DFT results

| compound | space group | system | theory | remark | result |
|---|---|---|---|---|---|
| Fe6Si6Y | P6/mmm | (10-11) surface plane, 7.4 Å film | r2SCAN+rVV10 | doubtful: it includes the strain energy of another functional's geometry | specific surface energy 2.1 J m-2 |
| Al5NiPt2Ru2 | P4/mmm | - | DFT-PBEsol | - | density of states N(E) averaged over approximately EF ± 0.4 eV 0.416 states/eV per atom |
| CuRhS4Si | Imma | Ir_Rh defect, 1 in 4 | BLYP | doubtful: it includes the strain energy of another functional's geometry | substitutional energy 0.3 eV |
| Mo5Ta2Ti2 | Fmm2 | - | PET-OMat-S (machine-learned potential) | - | polycrystalline shear modulus in the Voigt-Reuss-Hill approximation 49.25 GPa; E_VRH 136.3 GPa; highest zone-center phonon frequency of the computed cell 248.7 1/cm; ΔE_mix vs. Fmmm Ti4Mo5 and Fmmm Ta4Mo5 3.260 meV per atom; Hill-averaged Poisson ratio 0.384; polycrystalline longitudinal elastic wave velocity vl 4.975 km/s |
| Ba2CuO8P2 | C2/m | (001) surface plane, 13.2 Å film | DFT-r2SCAN | not the ground state | net spin moment 0.1 μB/atom |
| Au2Se4SnSr | I222 | - | DFT-r2SCAN | - | lowest optical phonon frequency at Γ (imaginary shown as negative) 26.81 1/cm |
| NTiZr | C2/m | - | DFT-PBEsol | - | volume 14 Å^3/atom |
| AsPSr2Zn | - | (100)-oriented slab, about 14 Å thick (on the ordered crystal's own axes), with N for the outermost P | DFT-r2SCAN | - | electron affinity (EA) 1.9 eV |
| A15 SnV3 | - | Mo_V defect, 16.7% Mo | AM05 | - | density of states N(E) averaged over approximately EF ± 0.4 eV 1.196 states/eV per atom |
| Au2Ge2La | I4/mmm | neutral V_La defect, 25-atom cell | DFT-PBEsol | - | density of states N(E) averaged over approximately EF ± 0.4 eV 0.337 states/eV per atom |
| Ru5Si4Ta | P4/mmm | (101) surface plane, 8.6 Å film | DFT-HSE06 | - | WF 4.5 eV |
| PPdSr | P2_13 | (001) surface plane, 12.7 Å film | BLYP | - | density of states N(E) averaged over approximately EF ± 0.2 eV 0.408 states/eV per atom |
| HNSr | Cmcm | (010) surface plane, 12.6 Å film | DFT-r2SCAN | - | electron affinity (EA) 1.2 eV |
| Al2Ga2Rh3 | R-3m | Zn_Al defect, 1 in 8 | r2SCAN+SOC | doubtful: it includes the strain energy of another functional's geometry | substitutional energy 1.1 eV |
| Ni2Rh5 | I4/mmm | neutral V_Rh defect (site 3 of 3), 35-atom cell | DFT-PBEsol | - | density of states N(E) averaged over approximately EF ± 0.4 eV 1.552 states/eV per atom; near-EF spin polarization -11.60 %; maximum spin magnetic moment on a single atom 0.519 μB |
| In4N8ScY3 | Cm | Cd_In defect (site 3 of 4), 1 in 8 | DFT-HSE06 | - | calculated width of the largest electronic gap close to EF 1.477 eV; calculated E_gap (HOMO-LUMO) 0.000 eV; net spin magnetic moment per cell 1 μB; maximum spin magnetic moment on a single atom 0.261 μB |